Simulation summary

- Zn2PbN (P63/mmc): r²SCAN magnetic moment 0.00 μ_B/atom